Q: What does r2SCAN+rVV10 give for a free-standing (111) slab of polar orthorhombic (Pca21) Hf0.5Zr0.5O2 with 5 cation layers (P along c, Hf and Zr ordered on alternate planes, F substituted for 4 O per 45 Å² on each face, 2 F per O removed) (remark: not checked against measurements)?
A: The layer-resolved ECoN, cation layer 1 from the positive (P+) polar surface is 6.5, the layer-resolved ECoN, cation layer 2 from the positive (P+) polar surface is 6.6, the layer-resolved ECoN, cation layer 3 from the positive (P+) polar surface is 6.6, the layer-resolved ECoN, cation layer 4 from the positive (P+) polar surface is 6.3 and the layer-resolved ECoN, cation layer 5 from the positive (P+) polar surface is 6.6.

Q: What does r2SCAN+rVV10 give for a freestanding (100)-oriented tetragonal ZrO2 (P42/nmc) thin film with a thickness of 8 cation layers (top and bottom surfaces each with 1 × (3 O removed, 2 N put in their place) per 37 Å² in-plane cell, indices in the 3.6 × 3.6 × 5.2 Å basis) (remark: not checked against measurements; it may have no barrier to the lower form; only metastable)?
A: The eff. coordination no., cation layer 1 from the surface, avg. of both faces is 4.8, the eff. coordination no., cation layer 2 from the surface, avg. of both faces is 5.7, the eff. coordination no., cation layer 3 from the surface, avg. of both faces is 6.9 and the eff. coordination no., cation layer 4 from the surface, avg. of both faces is 6.7.

Task: estimate the r2SCAN+rVV10 result for a free-standing (112) film of 5 cation layers cut from tetragonal (P42/nmc) HfO2 (indexed on a 3.6 × 3.6 × 5.2 Å cell, bare, held to its symmetry) (remark: not checked against measurements; keeps its phase only while its symmetry is held).
Answer: eff. coordination no., cation layer 1 from the surface, avg. of both faces 5.3, eff. coordination no., cation layer 2 from the surface, avg. of both faces 6.5 and eff. coordination no., cation layer 3 from the surface, avg. of both faces 7.6